Computed values

PET-OMat-S (machine-learned potential) run on NbCo2Ni in P4/mmm finished: formation energy = 0.09 eV per atom
PBE0@PBE run on NbN in I41md, -0.75% biaxial strain in the (001) plane finished: calculated band gap = 1.45 eV; vs measured: unstrained NbN (phase not stated): band gap 0 eV (a metal, no gap)
MACE-MPA-0 (machine-learned potential) run on OsPAs in Pmn2_1 finished: formation energy = -0.38 eV per atom
PET-MAD-S 1.6 (machine-learned potential) run on PtNiSi2 in Pmn21, -3% biaxial strain in the (001) plane finished: volume = 13.2 Å³ per atom
DFT-LDA run on ordered In0.5Ga0.5AlO3 in P-3m1 finished: hole mass (harmonic mean over directions) = 1.404 m_e
MACE-MPA-0+D3(BJ) (machine-learned potential) run on Lu2GaScO6 in P-6m2 finished: volume = 12.4 Å³ per atom
WC run on Ruddlesden-Popper Sr2MoO4 finished: density of states within about 0.2 eV of the Fermi level = 0.356 states/eV per atom
HSE06 hybrid DFT run on Na2NiAlF7 weberite finished: calculated band gap = 6.33 eV
PBE+U run on K2Mn9O19 in C2/m finished: volume = 11.9 Å³ per atom
GGA-PBEsol run on AsTe in Fm-3m, +0.5% biaxial strain parallel to (001) finished: density of states within about 0.2 eV of the Fermi level = 0.527 states/eV per atom, mean Fermi velocity = 15.03 10⁵ m/s, energy relative to the unstrained cell = 0.589 meV/atom, mean in-plane stress, positive in tension = 0.827 GPa
GGA-PBEsol run on Fe6PdNi in P4/mmm, -3% biaxial strain parallel to (001) finished: lattice constant a = 3.773 Å, lattice constant c = 6.580 Å, density = 8.869 g/cm³, mean distance to the nearest neighbour = 2.473 Å, shortest distance from Pd to its first shell of neighbours = 2.566 Å, longest distance from Pd to its first shell of neighbours = 3.290 Å
RPBE run on Tl9Sb2AsS9 in P3m1, +3% biaxial strain parallel to (11-20) (remark: doubtful) finished: hole mass (harmonic mean over directions) = 1.717 m_e
PET-OMat-S (machine-learned potential) run on TlGa2P3 in I-4m2 finished: volume = 23.2 Å³ per atom
HSE06 hybrid DFT run on ordered AlSe0.5S0.5 in P-6m2 finished: calculated smallest direct gap = 3.066 eV
LAK run on PtNiCu2 in C2/m (remark: doubtful: it includes the strain energy of another functional's geometry) finished: formation energy = -0.07 eV per atom
GGA-PBE run on AlTaO4 in C2/m, -3% biaxial strain parallel to (001) finished: electron effective mass = 1.06 electron masses